DFT results

crystal & symmetry & functional & volume [Å³ per atom] \\
\hline
MgLaNi2Ga2 & P-3m1, #164 & PBEsol & 17.6 \\
MoPd5 & P-62m, #189 & r²SCAN & 14.9 \\